Simulation summary

HSE06-D3(BJ) on r2SCAN+rVV10 geometries predicts that a 4-layer stack of H-MoTe2 in AbA BaB AbA BaB stacking (site order: bottom to top, uppercase = anion) (remark: not checked against measurements) has a dipole potential step (upper vacuum relative to lower vacuum) of 0.0 mV and a vertical 2D polarization (up is positive) of 0.000 pC/m. HSE06-D3(BJ) on r2SCAN+rVV10 geometries gives an antiparallel-stacked heterobilayer of ZrSe<sub>2</sub> atop GaSe with the stacking sequence AbbA AcB (bottom-up stacking notation, uppercase anions, strained into a commensurate 1×1 cell) (remark: not checked against measurements) a dipole potential step (upper vacuum relative to lower vacuum) of -105.1 mV. optB86b-vdW predicts that an anti-aligned PtSe<sub>2</sub> bilayer in the AbC AcB registry (out-of-plane pressure of 2 GPa, stacking labeled bottom to top, anions in uppercase) (remark: not checked against measurements) has a dipole potential step (upper vacuum relative to lower vacuum) of 107.3 mV, an interlayer shear mode of rigid layers of 23.0 cm-1, a rigid-layer breathing mode frequency of 37.9 cm-1 and an average electrostatic potential at the top-layer atoms relative to the bottom-layer atoms of 91.7 mV. optB86b-vdW predicts that a bilayer of WSSe (S-W-Se from the bottom) on MoSSe (S-Mo-Se from the bottom) in AbA AbA stacking (bottom-up stacking notation, uppercase anions, strained into a commensurate 1×1 cell) (remark: not checked against measurements) has a dipole potential step (upper vacuum relative to lower vacuum) of 1438.1 mV. HSE06-D3(BJ) on r2SCAN+rVV10 geometries gives a bilayer of GaSe-type In2SSe (Se-In-In-S from the bottom) on InSe in AbbA AbbA stacking (bottom-up stacking notation, uppercase anions, strained into a commensurate 1×1 cell) (remark: not checked against measurements) a dipole potential step (upper vacuum relative to lower vacuum) of -181.9 mV. optB86b-vdW predicts that an antiparallel bilayer of CdI2-type ZnCl2 on H-MoTe2 in AbA BaC stacking (bottom-up stacking notation, uppercase anions, strained into a commensurate 1×1 cell) (remark: not checked against measurements) has a dipole potential step (upper vacuum relative to lower vacuum) of 128.9 mV, an interlayer shear mode of rigid layers of 15.4 cm-1 and a rigid-layer breathing mode frequency of 30.8 cm-1. HSE06-D3(BJ) on r2SCAN+rVV10 geometries predicts that a 5-layer stack of BN in Ab Bc Ca Ac Ca stacking (sites lettered from the bottom, anions in capitals) (remark: not checked against measurements) has a dipole potential step (upper vacuum relative to lower vacuum) of 231.2 mV and a vertical 2D polarization (up is positive) of 2.047 pC/m. optB86b-vdW predicts that untwisted double-layer MoSe<sub>2</sub> with staggered AbA BcB stacking order (+2% equibiaxial strain, bottom-up stacking notation, uppercase anions) (remark: not checked against measurements) has a dipole potential step (upper vacuum relative to lower vacuum) of -60.1 mV, an interlayer shear mode of rigid layers of 18.2 cm-1, a rigid-layer breathing mode frequency of 29.8 cm-1, a VB splitting at K (top two bands) of 65 meV and an average electrostatic potential at the top-layer atoms relative to the bottom-layer atoms of -57.7 mV. HSE06-D3(BJ) on r2SCAN+rVV10 geometries gives AbA/CaC/AcA/CbC/BcB-stacked 5-layer MoS<sub>2</sub> (site order: bottom to top, uppercase = anion) (remark: not checked against measurements) a dipole potential step (upper vacuum relative to lower vacuum) of -1.2 mV and a vertical 2D polarization (up is positive) of -0.011 pC/m. HSE06-D3(BJ) on r2SCAN+rVV10 geometries predicts that the AcBbA BcCaB structure of bilayer α-In<sub>2</sub>Se<sub>3</sub> with octahedral sides out and tetrahedral sides in (+4% equibiaxial strain, bottom-up stacking notation, uppercase anions) (remark: not checked against measurements) has a dipole potential step (upper vacuum relative to lower vacuum) of 32.9 mV. HSE06-D3(BJ) on r2SCAN+rVV10 geometries gives a bilayer of MoSSe (S-Mo-Se from the bottom) in AbA BaB stacking (site order: bottom to top, uppercase = anion) (remark: not checked against measurements) a dipole potential step (upper vacuum relative to lower vacuum) of 1499.5 mV. HSE06-D3(BJ) on r2SCAN+rVV10 geometries predicts that a parallel bilayer of PtSe2 on ZrS2 in AbC CaB stacking (bottom-up stacking notation, uppercase anions, strained into a commensurate 1×1 cell) (remark: not checked against measurements) has a dipole potential step (upper vacuum relative to lower vacuum) of 82.3 mV. rev-vdW-DF2 predicts that an antiparallel bilayer of CdBr2 on InSe midway between AbbA BaC and AbbA CbA stacking (bottom-up stacking notation, uppercase anions, strained into a commensurate 1×1 cell) (remark: not checked against measurements) has a dipole potential step (upper vacuum relative to lower vacuum) of 54.5 mV. optB86b-vdW gives an anti-aligned PtS<sub>2</sub> bilayer in the AbC AcB registry (out-of-plane pressure of 4 GPa, stacking labeled bottom to top, anions in uppercase) (remark: not checked against measurements) a dipole potential step (upper vacuum relative to lower vacuum) of 155.9 mV, an interlayer shear mode of rigid layers of 29.5 cm-1, a rigid-layer breathing mode frequency of 49.9 cm-1 and an average electrostatic potential at the top-layer atoms relative to the bottom-layer atoms of 142.6 mV. optB86b-vdW gives an antiparallel bilayer of GaSe-type AlTe on InSe in AbbA CbbC stacking (bottom-up stacking notation, uppercase anions, strained into a commensurate 1×1 cell) (remark: not checked against measurements) a dipole potential step (upper vacuum relative to lower vacuum) of 174.6 mV, an interlayer shear mode of rigid layers of 14.3 cm-1 and a rigid-layer breathing mode frequency of 23.1 cm-1. optB86b-vdW gives a bilayer of H-MoSTe (S-Mo-Te from the bottom) on WSe2 midway between AbA BcB and AbA CaC stacking (bottom-up stacking notation, uppercase anions, strained into a commensurate 1×1 cell) (remark: not checked against measurements) a dipole potential step (upper vacuum relative to lower vacuum) of 1338.2 mV. rev-vdW-DF2 gives a bilayer of H-MoSTe (S-Mo-Te from the bottom) on MoSe2 midway between AbA BaB and AbA CbC stacking (bottom-up stacking notation, uppercase anions, strained into a commensurate 1×1 cell) (remark: not checked against measurements) a dipole potential step (upper vacuum relative to lower vacuum) of 1355.1 mV. HSE06-D3(BJ) on r2SCAN+rVV10 geometries gives a bilayer of α-In2Se3-type Ga2Se3 (fourfold side down) midway between AbBcA BaAcB and AbBcA CbBaC stacking (site order: bottom to top, uppercase = anion) (remark: not checked against measurements) a dipole potential step (upper vacuum relative to lower vacuum) of -2612.9 mV. optB86b-vdW gives an antiparallel bilayer of HfS2 on ZrS2 midway between AbC AcB and AbC BaC stacking (bottom-up stacking notation, uppercase anions, strained into a commensurate 1×1 cell) (remark: not checked against measurements) a dipole potential step (upper vacuum relative to lower vacuum) of 26.0 mV. optB86b-vdW gives an anti-aligned SnSe<sub>2</sub> bilayer in the AbC AcB registry (site order: bottom to top, uppercase = anion) (remark: not checked against measurements) a dipole potential step (upper vacuum relative to lower vacuum) of 30.0 mV, an interlayer shear mode of rigid layers of 18.4 cm-1, a rigid-layer breathing mode frequency of 26.9 cm-1 and an average electrostatic potential at the top-layer atoms relative to the bottom-layer atoms of 34.7 mV. HSE06-D3(BJ) on r2SCAN+rVV10 geometries predicts that an anti-aligned HfSe<sub>2</sub>-on-GaSe bilayer in the AbbA CbA registry (bottom-up stacking notation, uppercase anions, strained into a commensurate 1×1 cell) (remark: not checked against measurements) has a dipole potential step (upper vacuum relative to lower vacuum) of -17.8 mV. HSE06-D3(BJ) on r2SCAN+rVV10 geometries gives a parallel bilayer of boron phosphide on MoS2 in AbA Bc stacking (bottom-up stacking notation, uppercase anions, strained into a commensurate 1×1 cell) (remark: not checked against measurements) a dipole potential step (upper vacuum relative to lower vacuum) of 179.6 mV. HSE06-D3(BJ) on r2SCAN+rVV10 geometries predicts that a 4-layer stack of InSe in AbbA CaaC BccB CbbC stacking (sites lettered from the bottom, anions in capitals) (remark: not checked against measurements) has a dipole potential step (upper vacuum relative to lower vacuum) of -1.5 mV and a vertical 2D polarization (up is positive) of -0.013 pC/m. HSE06-D3(BJ) on r2SCAN+rVV10 geometries predicts that a 3-layer stack of GaS in AbbA BccB CaaC stacking (sites lettered from the bottom, anions in capitals) (remark: not checked against measurements) has a dipole potential step (upper vacuum relative to lower vacuum) of -13.6 mV and a vertical 2D polarization (up is positive) of -0.120 pC/m.